Simulation summary

| Formula | System | Functional | Remark | Reaction energy for separately adsorbed reactants and products [eV] |
|---|---|---|---|---|
| C6* ring-to-chain transformation on the (101̄5) surface of ruthenium | chain-C6: a chain of bare carbon atoms, ring-C6: a ring of bare carbon atoms | rev-vdW-DF2 | not checked against measurements | -1.55 |